SrPb2O2Cl2 [C2/m], free-standing 2D crystal, 3L | rVV10 | E_vac − E_CBM 3.66 eV
RuPS [P21/c], (100) surface, 5.3 Å film | HISS+SOC | E_vac − E_CBM 4.83 eV
CdCN2 (11-20) [R-3m], thickness t = 8.8 Å | GAM | E_vac − E_CBM 2.75 eV
AsSeCl, neutral Cl-site vacancy (V(Cl)) in a sheet, calculated in a cell of 36 atoms | DFT-PBEsol (remark: doubtful) | E_vac − E_CBM 4.60 eV
AgBGeO4 [I-4], (100) surface, 9.7 Å film | HLE17 | E_vac − E_CBM 4.35 eV
NiV2O6 (010) [Amm2], thickness t = 5.3 Å | PBEsol+U | E_vac − E_CBM 5.51 eV
ordered ReS0.5Se0.5Te [P-1], free-standing 2D crystal, 3L | DFT (r2SCAN) | E_vac − E_CBM 4.10 eV
Bi2STeI2 [Pm], sheet, 2 layers | DFT (LDA) (remark: doubtful) | E_vac − E_CBM 5.42 eV
In2GaAs2Sb [I-4m2], (100) surface, 8.6 Å film | hybrid DFT (HSE06) | E_vac − E_CBM 3.83 eV
RbGdTe4 (100) [P4/nbm], thickness t = 10.1 Å | hybrid DFT (HSE06) | E_vac − E_CBM 3.48 eV
Mg2CdZnO4 [P3m1], (11-20) surface, 5.0 Å film | hybrid DFT (HSE06) | E_vac − E_CBM 3.26 eV
CdSe (100) [Pmmn], thickness t = 10.8 Å | DFT (LDA) | E_vac − E_CBM 4.82 eV; vs measured: CdSe (wurtzite, P63mc): electron affinity = 4.95 eV (300 K)
Ga4TeSeS2, sheet | hybrid DFT (HSE06) (remark: doubtful) | E_vac − E_CBM 3.65 eV
GeO, free-standing 2D crystal | HISS | E_vac − E_CBM 2.51 eV
Mg5SSe4 [Immm], (010) surface, 8.1 Å film | HLE17 | E_vac − E_CBM 3.90 eV
ordered Cd0.2Zn0.8S0.4Se0.6 (100) [Imm2], thickness t = 3.9 Å | r2SCAN+D3(BJ)-ATM | E_vac − E_CBM 3.30 eV
Rb2HfCl6 (0001) [R-3], thickness t = 11.6 Å | DFT (r2SCAN) | E_vac − E_CBM 2.62 eV
Bi2Te3, free-standing 2D crystal | DFT-PBEsol | E_vac − E_CBM 4.21 eV
Sn2S3, free-standing 2D crystal | hybrid DFT (HSE06) | E_vac − E_CBM 4.40 eV
Ga5AlN3Sb3 (010) [Cm], thickness t = 16.7 Å | DFT (r2SCAN) | E_vac − E_CBM 4.05 eV
InAl2NP2 (100) [I-4m2], thickness t = 3.7 Å | TASK | E_vac − E_CBM 2.60 eV
KAsF6 (010) [C2/m], thickness t = 11.5 Å | WC | E_vac − E_CBM 3.57 eV
Sr2AsI, (11-20)-oriented film, ~9 Å thick, indexed on the ordered crystal's axes, outermost As replaced by N | rev-vdW-DF2 | E_vac − E_CBM 1.99 eV
CdZnS2 [Pmc21], (110) surface, 10.2 Å film | DFT (LDA) | E_vac − E_CBM 4.34 eV